Computed values

compound, system, method, remark, result
B diffusion along the Σ13 (31-40)[0001] symmetric tilt grain boundary in hcp Ru, -, DFT-PBEsol, the same calculation in r2SCAN missed its lab check, "diffusion activation energy along [0001], including any defect formation 1.26 eV; diffusion activation energy along [5-720], including any defect formation 2.58 eV; activation energy in the easiest direction minus the bulk value -0.55 eV; difference between grain-boundary and bulk activation energies plus segregation energy (lowest-barrier direction) -2.51 eV"
diffusive transport of iridium along the Rh(111)/TiN(111) coincidence interface (TiN terminated by Ti), "matched at 16:13 surface cells, rotated by 13.9°, TiN strained by -0.4% and -0.4%", DFT-PBEsol, "the same calculation in r2SCAN missed its lab check; an idealized interface; metastable, as the host can rebuild around the defect", "diffusion activation energy along [-101], including any defect formation 3.68 eV; diffusion activation energy along [1-21], including any defect formation 3.68 eV; activation energy in the easiest direction minus the bulk value -0.77 eV; difference between grain-boundary and bulk activation energies plus segregation energy (lowest-barrier direction) -0.80 eV"
O diffusion along the coincidence interface of Cu(111) with N-terminated WC-type TaN(0001), "matched at 4:3 surface cells, rotated by 30°, TaN strained by -0.6% and -0.6%", RPBE, the same calculation in r2SCAN missed its lab check; an idealized interface, "diffusion activation energy along [-101], including any defect formation 0.68 eV; diffusion activation energy along [1-21], including any defect formation 0.68 eV; activation energy in the easiest direction minus the bulk value 0.21 eV; difference between grain-boundary and bulk activation energies plus segregation energy (lowest-barrier direction) -0.14 eV"
Cl diffusion along the Σ5 (210)[001] symmetric tilt grain boundary in fcc Cu, -, DFT-PBEsol, the same calculation in r2SCAN missed its lab check, "diffusion activation energy along [001], including any defect formation 0.90 eV; diffusion activation energy along [1-20], including any defect formation 1.19 eV"
rhenium diffusing along a symmetric Σ3 (111)[1-10] tilt grain boundary in BCC molybdenum, -, DFT (r2SCAN), this method missed its lab check, "diffusion activation energy along [1-10], including any defect formation 2.47 eV; diffusion activation energy along [11-2], including any defect formation 2.48 eV; activation energy in the easiest direction minus the bulk value -2.10 eV; difference between grain-boundary and bulk activation energies plus segregation energy (lowest-barrier direction) -2.57 eV"
diffusive transport of boron along the Cu(111)/TiN(111) coincidence interface (TiN terminated by Ti), "matched at 4:3 surface cells, rotated by 30°, TiN strained by -2.4% and -2.4%", DFT-PBEsol, the same calculation in r2SCAN missed its lab check; an idealized interface, "diffusion activation energy along [-101], including any defect formation 0.75 eV; diffusion activation energy along [1-21], including any defect formation 0.75 eV; activation energy in the easiest direction minus the bulk value -0.23 eV; difference between grain-boundary and bulk activation energies plus segregation energy (lowest-barrier direction) -1.52 eV"
Pd diffusion along the Σ11 (113)[1-10] symmetric tilt grain boundary in fcc Rh, -, DFT (r2SCAN), this method missed its lab check, "diffusion activation energy along [1-10], including any defect formation 2.42 eV; diffusion activation energy along [33-2], including any defect formation 3.34 eV; activation energy in the easiest direction minus the bulk value -1.15 eV; difference between grain-boundary and bulk activation energies plus segregation energy (lowest-barrier direction) -1.31 eV"
diffusion of Co through the fcc Ir lattice, -, DFT-PBEsol, the same calculation in r2SCAN missed its lab check, "E_a (diffusion, incl. any defect formation) 4.36 eV"
Mo diffusion along the Σ3 (112)[1-10] symmetric tilt grain boundary in bcc W, -, DFT (r2SCAN), this method missed its lab check, "diffusion activation energy along [1-10], including any defect formation 4.85 eV; diffusion activation energy along [11-1], including any defect formation 4.67 eV; activation energy in the easiest direction minus the bulk value -0.76 eV; difference between grain-boundary and bulk activation energies plus segregation energy (lowest-barrier direction) -0.81 eV"